Crystal	Space group	Case	Method	Remark	Formation energy [eV]
ordered Hf0.75Zr0.25O2	Pmm2	neutral vacant O site (site 6 of 6), 24-atom host supercell, chemical potentials taken from the elemental phases	rSCAN	doubtful: it includes the strain energy of another functional's geometry	6.78
BiSbSe4Sn	R3m	neutral Se-on-Sn antisite, 28-atom host supercell, chemical potentials taken from the elemental phases	PET-MAD-S 1.6 (machine-learned potential)	doubtful: it includes the strain energy of another functional's geometry	1.59
Ge4PbSi2Sn	I-4	neutral vacant Pb site, 32-atom host supercell, chemical potentials taken from the elemental phases	MACE-MPA-0 (machine-learned potential)	-	1.30
rock-salt indium(II) telluride	-	neutral In-on-Te antisite, supercell of 32 atoms, under tellurium-rich conditions	PBE	doubtful: it includes the strain energy of another functional's geometry	1.22
Ta2O5	Cmmm	neutral Ta vacancy, 28-atom cell, Ta-rich	LDA	doubtful: it includes the strain energy of another functional's geometry	14.31
CoFeMnSi	F-43m	neutral Co-on-Si antisite, 32-atom host supercell, chemical potentials taken from the elemental phases	LDA	-	1.96
PbSe (lead(II) selenide)	I4/mmm	neutral vacant Se site, 32-atom supercell at +1% equibiaxial strain parallel to (001), Se-rich growth conditions	PET-OMat-S (machine-learned potential)	-	2.25
tungstenite (tungsten disulphide)	P6_3/mmc	neutral W self-interstitial, supercell of 24 atoms, under sulfur-rich conditions	rev-vdW-DF2	-	6.71